First-principles data

Compound  Space group  Functional  Remark  Mixing enthalpy with respect to I4/mmm Co₂CuAl and I4/mmm Co₂AgAl [meV atom⁻¹]
Co4CuAgAl2  Cmmm  MACE-MPA-0 (machine-learned potential)  doubtful: the cell and its end members may not have kept one structure  8.991